Simulation summary

compound  symmetry  system  functional  remark  ΔE<sub>f</sub> [eV]
SrZr2Pt2  I4/mmm  neutral Pt vacancy, 25-atom cell, from the pure elements  r2SCAN  -  4.94
ordered Sn<sub>0.375</sub>Si<sub>0.625</sub>  No. 115  neutral antisite Si on the Sn sublattice (site 1 of 2), 32-atom simulation cell, Sn-rich chemical potentials  LDA  doubtful: it includes the strain energy of another functional's geometry  -0.26
Sc3Hf5N8  R-3m  neutral Hf-on-Sc antisite, 32-atom cell, from the pure elements  r2SCAN+SOC  -  0.94
Mg<sub>3</sub>Pd<sub>2</sub>AuGa<sub>3</sub>  No. 189  neutral antisite Au on the Ga sublattice, supercell size: 27 atoms, reference: pure elements  PBEsol  doubtful  0.12
AuAsO<sub>3</sub>  No. 12  neutral F interstitial defect, supercell size: 30 atoms, reference: pure elements  PBEsol  -  -0.35
Be<sub>2</sub>Cd<sub>2</sub>Zn<sub>3</sub>S<sub>7</sub>  No. 8  neutral antisite Zn on the Be sublattice (site 1 of 2), supercell size: 42 atoms, reference: pure elements  SevenNet-l3i5 (machine-learned potential)  -  0.35
Au<sub>3</sub>Ag  No. 65  neutral Ag-site vacancy, 32-atom simulation cell, Au-rich chemical potentials  WC  doubtful: it includes the strain energy of another functional's geometry  1.07
ordered W<sub>0.5</sub>Mo<sub>0.5</sub>Pt  No. 123  neutral Pt-site vacancy, supercell size: 32 atoms, reference: pure elements  MACE-MPA-0 (machine-learned potential)  -  2.79
Mg<sub>6</sub>RhAg  No. 139  neutral antisite Rh on the Mg sublattice (13-fold site), supercell size: 72 atoms, reference: pure elements  PET-OMat-S (machine-learned potential)  -  0.09
Fr<sub>4</sub>TiSe<sub>4</sub>  No. 121  neutral Ti-site vacancy, supercell size: 36 atoms, reference: pure elements  HSE06  doubtful: it includes the strain energy of another functional's geometry  8.40
ordered GaAs<sub>0.75</sub>Sb<sub>0.25</sub>  No. 121  neutral antisite Ga on the As sublattice (site 1 of 2), supercell size: 40 atoms, reference: pure elements  r2SCAN+D4  -  2.14
W2STe3  Pmn21  neutral W vacancy (next to 6 Te), 24-atom cell, from the pure elements  SevenNet-0 (machine-learned potential)  doubtful: it includes the strain energy of another functional's geometry  0.80